optB88-vdW//rev-vdW-DF2 gives the reaction Ni(Me-amd)* + H* → Ni* + HMe-amd* on Ni/Si-terminated NiSi(111) (HMe-amd: N,N'-dimethylacetamidine, Me-amd: N,N'-dimethylacetamidinate) (remark: the same calculation in rev-vdW-DF2 missed its lab check; the saddle is only one stage's, and another may be higher; DFT didn't follow the whole path) an activation barrier from the separately adsorbed reactants of 1.58 eV. optB88-vdW//rev-vdW-DF2 gives the reaction C6H6* + O* → cyclo[CCHCHCHCHCH]* + OH* on Mo(321) (remark: the same calculation in rev-vdW-DF2 missed its lab check) an activation barrier from the separately adsorbed reactants of 1.37 eV. optB88-vdW//rev-vdW-DF2 gives the reaction TaNBr* + H* → TaN* + HBr* on N-terminated ε-TaN(10-11) (remark: the same calculation in rev-vdW-DF2 missed its lab check; probably too high; only an estimate, as no saddle converged) an activation barrier from the separately adsorbed reactants of 3.40 eV. rev-vdW-DF2 predicts that the elementary step *RuCl2(CO)3 + *Zn(C2H5) → *Zn(C2H5)Cl + *RuCl(CO)3 on the Ru(0001) surface (remark: this method missed its lab check; only an estimate, as no saddle converged; a reactant or product has no intact minimum) has an activation barrier from the separately adsorbed reactants of 0.97 eV. RPBE//rev-vdW-DF2 predicts that the reaction Rh(acac)(CO)2* + O* → Rh(acac)(CO)* + CO2* on Rh(111) precovered with 7.6 O per nm² (1.57 nm² cell, acac: acetylacetonate) (remark: the layer rearranges into a higher form than its reference, and a lower one may exist; the search may have missed a lower arrangement of the layer; the barrier may be too low, as DFT didn't follow the whole path; DFT didn't follow the whole path) has an activation barrier from the separately adsorbed reactants of 1.13 eV. r2SCAN+rVV10//rev-vdW-DF2 predicts that the elementary step H2(ads) + Cl(ads) → HCl(ads) + H(ads) on Ir(111) (remark: the same calculation in rev-vdW-DF2 missed its lab check; only an estimate, as no saddle converged) has an activation barrier from the separately adsorbed reactants of 0.28 eV. rev-vdW-DF2 predicts that the surface step H2* + O* → OH* + H* over Si-terminated Mo3Si(110) (remark: this method missed its lab check) has an activation barrier from the separately adsorbed reactants of 0.51 eV. r2SCAN+rVV10//rev-vdW-DF2 gives the reaction Ti(N(CH3)2)2Cl* + AlH(CH3)2Cl* → TiH(N(CH3)2)2Cl* + Al(CH3)2Cl* on Al-terminated γ-TiAl(110) (remark: the same calculation in rev-vdW-DF2 missed its lab check; a bond is so stretched that an adsorbate may be little more than its pieces; the barrier may be far too high, as the path may not begin at the reactant's lowest pose; the slab's lower magnetic state isn't used) an activation barrier from the separately adsorbed reactants of 1.07 eV. RPBE//rev-vdW-DF2 predicts that the surface step (CH3)2NNH2* + O* → CH3N(CH2)NH2* + OH* on the (110) face of tungsten has an activation barrier from the separately adsorbed reactants of 1.55 eV.